Calculated properties

Crystal; Symmetry; Case; Functional; Remark; Result
Al2Sn4O11; P-1; -; rVV10; -; bulk elastic modulus 131 GPa
vanadium disilicide (VSi2); Fddd; -1% biaxial strain in the (100) plane; r2SCAN meta-GGA; -; frequency of the lowest Γ-point optical mode (negative values denote imaginary frequencies) 207.8 1/cm
LaTiP2; R-3m; -; PET-OMAD-S (machine-learned potential); -; bulk elastic modulus 98 GPa
B3 beryllium sulphide; -; +2% uniaxial strain along [001]; r2SCAN meta-GGA; -; calculated lowest direct band-gap energy E_dir 6.162 eV
RbICl; Cm; -; DFT (PBEsol); -; volume 43.1 Å3/atom
LaIrPt; P-6m2; -; HSE06 hybrid DFT; doubtful: it includes the strain energy of another functional's geometry; E_f -0.88 eV per atom
ZrV4W; F-43m; at 6 GPa; OFR2; -; volume 14.6 Å3/atom
Fe2Ga2Ge; P-3m1; -; r2SCAN meta-GGA; not the ground state; "D(E) averaged from about 0.2 eV below to about 0.2 eV above E_F 0.510 states/eV per atom; degree of spin polarisation around E_F -35.22 %; maximum local spin moment 2.399 Bohr magnetons"
AlPb; P4/mmm; -; r2SCAN+rVV10; doubtful: the cell and its end members may not have kept one structure; mixing energy relative to Pb and Al in the Fm-3m structure 352.6 meV atom⁻¹
ZrMoN2; P312; -; PET-OMat-S (machine-learned potential); -; E_f -0.92 eV per atom
ZrVI6; P-31m; at 8 GPa; r2SCAN+D3(BJ); "not the ground state; without LO-TO splitting"; highest optical phonon frequency at Γ 248 1/cm
ZnGeS3; R-3; -; DFT (PBEsol); -; E_f -0.39 eV per atom